Calculated properties

spinel ZnGa2O4 (Fd-3m) by r2SCAN (on a learned potential's structures, which DFT didn't relax again where its forces were small, with any size correction from that potential's own relaxations) → activation energy for oxygen vacancy hopping 1.24 eV
Al2O4Zn spinel (Fd-3m), ion: O, by: vacancy, directions: 1 by PBEsol (on a learned potential's structures, which DFT didn't relax again where its forces were small, with any size correction from that potential's own relaxations) → activation energy for oxygen vacancy hopping 1.41 eV